Computed values

[r²SCAN] tetragonal Ag2CuInSe4 (I-42m, #121): unscreened Drude ħω_p = 2.22 eV, lowest unscreened intraband plasma energy over electric-field directions = 0.79 eV, lowest plasmon energy ħω_pl = 15.72 eV, αs (opaque sample) = 61 %, VLT (10 nm film) = 59 %, width of the photon-energy range with hyperbolic dispersion = 0.00 eV
[r²SCAN] ScNiSi (Pnma): optical reflectivity R at 450 nm = 43 %, optical reflectivity R at 550 nm = 45 %, optical reflectivity R at 633 nm = 51 %, optical reflectivity R at 650 nm = 51 %
[r²SCAN] tetragonal Zr6MoZn (I4/mmm, #139): formation energy per atom = -0.07 eV/atom
[r²SCAN] orthorhombic Ba2Rh3 (Cmce, #64): real part of the dielectric function at 633 nm = 0.82, imaginary permittivity ε″ at 633 nm = 17